Simulation summary

r2SCAN+rVV10 run on Ag-Zn-Ga compound Ag2ZnGa (No. 25) finished: spin polarization P of the electric current (P < 0 for minority spin) = 0.00 %, rms group velocity of electrons at the Fermi energy = 12.48 10⁵ m/s, lowest intraband plasma frequency over all polarization directions = 7.60 eV, bulk resistivity times mean free path, ρ0λ = 10.2 10⁻¹⁶ Ω m², product of bulk resistivity and mean free path along the most favourable axis = 9.5 10⁻¹⁶ Ω m², resistivity–mean free path product along the least favorable axis = 11.0 10⁻¹⁶ Ω m²
r²SCAN run on lanthanum zinc antimonide (LaZnSb2) (No. 14) finished: spin polarization P of the electric current (P < 0 for minority spin) = 0.00 %, lowest intraband plasma frequency over all polarization directions = 1.09 eV, maximum plasma frequency (r2SCAN) = 4.93 eV, bulk resistivity times mean free path, ρ0λ = 40.2 10⁻¹⁶ Ω m², product of bulk resistivity and mean free path along the most favourable axis = 18.4 10⁻¹⁶ Ω m², resistivity–mean free path product along the least favorable axis = 119.6 10⁻¹⁶ Ω m²
r²SCAN run on Na-Ba-Ca compound Na3BaCa3 (No. 187) finished: spin polarization P of the electric current (P < 0 for minority spin) = 0.00 %, lowest intraband plasma frequency over all polarization directions = 2.12 eV, free-carrier plasma frequency along the direction where it is highest = 2.74 eV, bulk resistivity times mean free path, ρ0λ = 30.5 10⁻¹⁶ Ω m², product of bulk resistivity and mean free path along the most favourable axis = 26.9 10⁻¹⁶ Ω m², resistivity–mean free path product along the least favorable axis = 41.5 10⁻¹⁶ Ω m²
r²SCAN run on lithium gallium fluoride (LiGa2F6) (No. 136) finished: spin polarization P of the electric current (P < 0 for minority spin) = 0.00 %, lowest intraband plasma frequency over all polarization directions = 2.42 eV, free-carrier plasma frequency along the direction where it is highest = 3.18 eV, bulk resistivity times mean free path, ρ0λ = 30.2 10⁻¹⁶ Ω m², product of bulk resistivity and mean free path along the most favourable axis = 26.0 10⁻¹⁶ Ω m², resistivity–mean free path product along the least favorable axis = 45.0 10⁻¹⁶ Ω m²
r²SCAN run on Sc-Cu-Ga compound Sc2CuGa8 (No. 123) finished: spin polarization P of the electric current (P < 0 for minority spin) = 0.00 %, lowest intraband plasma frequency over all polarization directions = 4.21 eV, free-carrier plasma frequency along the direction where it is highest = 5.84 eV, bulk resistivity times mean free path, ρ0λ = 13.7 10⁻¹⁶ Ω m², product of bulk resistivity and mean free path along the most favourable axis = 12.0 10⁻¹⁶ Ω m², resistivity–mean free path product along the least favorable axis = 19.1 10⁻¹⁶ Ω m²
r²SCAN run on tantalum sulfide (TaS2) (No. 11) finished: spin polarization P of the electric current (P < 0 for minority spin) = 0.00 %, lowest intraband plasma frequency over all polarization directions = 1.26 eV, free-carrier plasma frequency along the direction where it is highest = 3.10 eV, bulk resistivity times mean free path, ρ0λ = 38.3 10⁻¹⁶ Ω m², product of bulk resistivity and mean free path along the most favourable axis = 21.4 10⁻¹⁶ Ω m², resistivity–mean free path product along the least favorable axis = 92.1 10⁻¹⁶ Ω m²
r2SCAN+rVV10 run on Cu-In compound Cu3In (No. 139) finished: spin polarization P of the electric current (P < 0 for minority spin) = 0.00 %, rms group velocity of electrons at the Fermi energy = 13.20 10⁵ m/s, lowest intraband plasma frequency over all polarization directions = 9.11 eV, bulk resistivity times mean free path, ρ0λ = 7.6 10⁻¹⁶ Ω m², product of bulk resistivity and mean free path along the most favourable axis = 7.1 10⁻¹⁶ Ω m², resistivity–mean free path product along the least favorable axis = 7.8 10⁻¹⁶ Ω m²
r²SCAN run on lead tin arsenide (PbSn2As2) (No. 166) finished: spin polarization P of the electric current (P < 0 for minority spin) = 0.00 %, lowest intraband plasma frequency over all polarization directions = 4.04 eV, free-carrier plasma frequency along the direction where it is highest = 5.02 eV, bulk resistivity times mean free path, ρ0λ = 24.0 10⁻¹⁶ Ω m², product of bulk resistivity and mean free path along the most favourable axis = 19.5 10⁻¹⁶ Ω m², resistivity–mean free path product along the least favorable axis = 27.2 10⁻¹⁶ Ω m²
r²SCAN run on cesium cobalt phosphide (CsCo2P2) (No. 139) finished: spin polarization P of the electric current (P < 0 for minority spin) = 0.00 %, lowest intraband plasma frequency over all polarization directions = 0.92 eV, free-carrier plasma frequency along the direction where it is highest = 3.80 eV, bulk resistivity times mean free path, ρ0λ = 23.2 10⁻¹⁶ Ω m², product of bulk resistivity and mean free path along the most favourable axis = 15.9 10⁻¹⁶ Ω m², resistivity–mean free path product along the least favorable axis = 290.8 10⁻¹⁶ Ω m²
r2SCAN+rVV10 run on yttrium titanium silicide (YTiSi) (No. 129) finished: spin polarization P of the electric current (P < 0 for minority spin) = -11 %, rms group velocity of electrons at the Fermi energy = 4.04 10⁵ m/s, lowest intraband plasma frequency over all polarization directions = 1.83 eV, bulk resistivity times mean free path, ρ0λ = 25.3 10⁻¹⁶ Ω m², product of bulk resistivity and mean free path along the most favourable axis = 19.8 10⁻¹⁶ Ω m², resistivity–mean free path product along the least favorable axis = 56.1 10⁻¹⁶ Ω m²
r²SCAN run on molybdenum manganese boride (Mo2MnB2) (No. 127) finished: spin polarization P of the electric current (P < 0 for minority spin) = 0.00 %, lowest intraband plasma frequency over all polarization directions = 3.09 eV, free-carrier plasma frequency along the direction where it is highest = 3.30 eV, bulk resistivity times mean free path, ρ0λ = 19.0 10⁻¹⁶ Ω m², product of bulk resistivity and mean free path along the most favourable axis = 17.9 10⁻¹⁶ Ω m², resistivity–mean free path product along the least favorable axis = 19.6 10⁻¹⁶ Ω m²
r²SCAN run on TiAg2 (P6/mmm) finished: spin polarization P of the electric current (P < 0 for minority spin) = 0.00 %, lowest intraband plasma frequency over all polarization directions = 4.21 eV, free-carrier plasma frequency along the direction where it is highest = 5.72 eV, bulk resistivity times mean free path, ρ0λ = 9.9 10⁻¹⁶ Ω m², product of bulk resistivity and mean free path along the most favourable axis = 7.1 10⁻¹⁶ Ω m², resistivity–mean free path product along the least favorable axis = 12.3 10⁻¹⁶ Ω m²
r²SCAN run on bismuth selenide (BiSe) (No. 225) finished: spin polarization P of the electric current (P < 0 for minority spin) = 0.00 %, lowest intraband plasma frequency over all polarization directions = 8.70 eV, free-carrier plasma frequency along the direction where it is highest = 8.70 eV, bulk resistivity times mean free path, ρ0λ = 7.1 10⁻¹⁶ Ω m², product of bulk resistivity and mean free path along the most favourable axis = 7.1 10⁻¹⁶ Ω m², resistivity–mean free path product along the least favorable axis = 7.1 10⁻¹⁶ Ω m²
r²SCAN run on tantalum molybdenum nitride (TaMoN2) (No. 187) finished: spin polarization P of the electric current (P < 0 for minority spin) = 0.00 %, lowest intraband plasma frequency over all polarization directions = 5.23 eV, free-carrier plasma frequency along the direction where it is highest = 5.50 eV, bulk resistivity times mean free path, ρ0λ = 8.8 10⁻¹⁶ Ω m², product of bulk resistivity and mean free path along the most favourable axis = 8.3 10⁻¹⁶ Ω m², resistivity–mean free path product along the least favorable axis = 9.1 10⁻¹⁶ Ω m²
r2SCAN+rVV10 run on MoO2F (P3121) finished: spin polarization P of the electric current (P < 0 for minority spin) = 0.00 %, rms group velocity of electrons at the Fermi energy = 5.48 10⁵ m/s, lowest intraband plasma frequency over all polarization directions = 3.52 eV, bulk resistivity times mean free path, ρ0λ = 17.2 10⁻¹⁶ Ω m², product of bulk resistivity and mean free path along the most favourable axis = 15.4 10⁻¹⁶ Ω m², resistivity–mean free path product along the least favorable axis = 22.7 10⁻¹⁶ Ω m²
r²SCAN run on Nb2Ti2Ba3KO12 (No. 115) finished: spin polarization P of the electric current (P < 0 for minority spin) = 0.00 %, lowest intraband plasma frequency over all polarization directions = 2.55 eV, free-carrier plasma frequency along the direction where it is highest = 2.58 eV, bulk resistivity times mean free path, ρ0λ = 30.7 10⁻¹⁶ Ω m², product of bulk resistivity and mean free path along the most favourable axis = 30.6 10⁻¹⁶ Ω m², resistivity–mean free path product along the least favorable axis = 30.7 10⁻¹⁶ Ω m²